crystal & system & functional & remark & result \\
\hline
H-terminated Ge(100)-(2×1) (one H per dimer atom) & gain peak (mostly the Ge-H stretch of GeH bonded to three Ge) in the infrared difference spectrum (after less before, reacting groups only, field normal to the surface, 20 cm-1 line width) of the step Ge-H* + Hf(NMe2)4 → Ge-Hf(NMe2)3* + HNMe2, slab model with a cell area of 1.3 nm² & r²SCAN+rVV10 & the product may have lower forms & wave number (harmonic) 2029 cm-1 \\
an O vacancy near the interface of Al2O3 on 4H-SiC(0001) & 2.2 Å into the amorphous Al2O3 from interface 2, the C face, (000-1), of 4H-SiC against Al2O3, at a site bonded to 3 Al & r2SCAN meta-GGA & one site in one model; a metastable level in HSE06; includes a wider rearrangement of the stack; not converged with the cell's size; a lower structure may be missing; the same calculation in HSE06 missed its lab check & ε(+2/+1) − E$_{VBM}$, 4H-SiC 1.29 eV \\